Calculated properties

HSE06 (relaxed in HSE06) predicts that chlorine substituting for oxygen in amorphous InGaZnO4 generated with a cooling rate of 3 K/ps (original O-site coordination: 1 Zn + 2 In at 1.99, 2.03 and 2.05 Å, respectively) (remark: a learned potential made the glass; not checked against measurements; one site in one model) has a reaction energy of filling the O vacancy (negative if favourable) (from ½Cl2, charge 0 when empty and +1 when filled, Fermi level at the conduction band minimum) of -1.41 eV and a reaction energy of filling the O vacancy (negative if favourable) (from ½Cl2, charge +2 when empty and +1 when filled, Fermi level at the conduction band minimum) of -2.34 eV.